Computed values

We ran PBEsol on InScO3 (P3m1) (+2.4% biaxial strain in the (11-20) plane) and found that its volume is 11.9 Å³/atom.
When TiSi2O6 (C2) is calculated with PET-MAD-S 1.6 (machine-learned potential), the volume is 14.4 Å³/atom.